Simulation summary

DFT-HSE06 gives Zn at the Y position in bixbyite yttria (yttrium site having 6 oxygen neighbours, mean distance 2.28 Å, excess of spin-up over spin-down worth 2 μB at charge +1 and 1 μB at charge 0) (remark: the same atoms are lower as another defect; such energies were too low in their lab check) a vertical emission energy for recombination of a conduction band electron with the defect in charge state +1 of 3.64 eV.
HISS gives Cr at the La position in A-type lanthana (total magnetic moment 3 μB for q = 0 and 4 μB for q = -1) (remark: the host also self-traps holes; such values missed their lab check) a vertical optical emission energy, defect to valence band, charge -1 before capture of 1.49 eV and an E$_{opt}$ (vertical), hole photoionization to the valence band from charge 0 of 5.39 eV.
HISS predicts that interstitial C in 3C-SiC [F-43m] (net spin 0 μB at charge +2 and 1 μB at charge +1) (remark: such values missed their lab check) has a vertical emission energy for recombination of a conduction band electron with the defect in charge state +2 of 0.91 eV, a vertical optical transition energy for electron ionization at q = +1 of 2.14 eV, a vertical optical emission energy, defect to valence band, charge +1 before capture of 0.62 eV and an E$_{opt}$ (vertical), hole photoionization to the valence band from charge +2 of 1.84 eV.
DFT-HSE06 gives a pair made of Hf at the In position and a Ga vacancy in IGZO (InGaZnO$_4$) [P2/m] (ordered cation arrangement, In site with 6 O at 2.19 Å on average, magnetization 0 μB in charge state +2, 1 μB in charge state +1, metastable geometry in both charge states +2 and +1) (remark: the same atoms are lower as another defect; the spin is unsure; may be a broken-symmetry spin state; such energies were too low in their lab check) a vertical emission energy for recombination of a conduction band electron with the defect in charge state +2 of 1.10 eV and an E$_{opt}$ (vertical), hole photoionization to the valence band from charge +2 of 1.92 eV.
HISS gives F on O's site next to a vacancy of Ga in β-Ga2O3 [C2/m] (on the Ga site with 4 O neighbours at a mean 1.84 Å and the O site with 3 Ga neighbours at a mean 1.91 Å, net spin 2 μB at charge 0 and 1 μB at charge -1) (remark: the host also self-traps holes; such values missed their lab check) a vertical optical emission energy, defect to valence band, charge -1 before capture of 0.36 eV and an E$_{opt}$ (vertical), hole photoionization to the valence band from charge 0 of 3.36 eV.
DFT-r2SCAN predicts that a pair made of Hf at the Al position and an interstitial H atom in alpha-aluminum oxide (total magnetic moment 1 μB for q = +1 and 0 μB for q = 0) (remark: one charge is never the lowest (negative U); such energies were too low in their lab check) has a vertical emission energy for recombination of a conduction band electron with the defect in charge state +1 of 3.03 eV, a vertical optical transition energy for electron ionization at q = 0 of 6.33 eV, a vertical optical emission energy, defect to valence band, charge 0 before capture of 0.82 eV and an E$_{opt}$ (vertical), hole photoionization to the valence band from charge +1 of 4.13 eV.
DD-r2SCAN gives F at the O position in HZO (HfZrO$_4$) [Pc] (1Hf+2Zr-coordinated O site (mean 2.11 Å), net spin polarization 1 μB in the 0 charge state and 0 μB in the -1 charge state) (remark: a lower electronic state was found; the host also self-traps holes; such values missed their lab check) a vertical optical emission energy, defect to valence band, charge -1 before capture of 4.43 eV.
DD-r2SCAN gives Sr on La's site in rhombohedral LaAlO3 [R-3c] (net spin 1 μB at charge 0 and 0 μB at charge -1) (remark: such values missed their lab check) a vertical emission energy for recombination of a conduction band electron with the defect in charge state 0 of 4.45 eV and an E$_{opt}$ (vertical), hole photoionization to the valence band from charge 0 of 1.80 eV.
DD-r2SCAN gives Os at the Ti position in rutile titanium dioxide (total magnetic moment 3 μB for q = +1 and 2 μB for q = 0) (remark: depends on the cell's size; the host also self-traps holes; such values missed their lab check) a vertical optical emission energy, defect to valence band, charge 0 before capture of 1.48 eV and an E$_{opt}$ (vertical), hole photoionization to the valence band from charge +1 of 3.20 eV.
DFT-r2SCAN gives Pd at the Zr position in monoclinic zirconium dioxide (total magnetic moment 0 μB for q = -2 and 1 μB for q = -3) (remark: the host also self-traps holes; such energies were too low in their lab check) a vertical optical emission energy, defect to valence band, charge -3 before capture of 2.37 eV.
DFT-r2SCAN predicts that a pair made of C at the Si position and C at the Si position in beta-silicon nitride (total spin moment of 0 μB in the -2 charge state and 1 μB in the -3 charge state, with a metastable structure in the -2 charge state) (remark: it has rearranged away from the named sites; one charge is never the lowest (negative U); such energies were too low in their lab check) has a vertical emission energy for recombination of a conduction band electron with the defect in charge state -2 of 0.10 eV, a vertical optical transition energy for electron ionization at q = -3 of 3.65 eV, a vertical optical emission energy, defect to valence band, charge -3 before capture of 1.34 eV and an E$_{opt}$ (vertical), hole photoionization to the valence band from charge -2 of 4.89 eV.
DD-r2SCAN predicts that a pair made of Li at the Ga position and O at the N position in wurtzite gallium nitride [P6$_3$mc] (total magnetic moment 1 μB for q = 0 and 0 μB for q = -1) (remark: such values missed their lab check) has a vertical emission energy for recombination of a conduction band electron with the defect in charge state 0 of 1.81 eV and an E$_{opt}$ (vertical), hole photoionization to the valence band from charge 0 of 1.88 eV.